Calculated properties

crystal, system, method, Bader charge on the reacting Cu atom in the transition state [e], Bader charge on the reacting C atom in the transition state [e], Bader charge on the reacting H atom in the transition state [e]
Cu(111) (clean surface), "reaction HCOOH → CHO2* + H* (by C-H scission), 0.88 nm² supercell", r²SCAN+rVV10, 0.11, 1.45, -0.08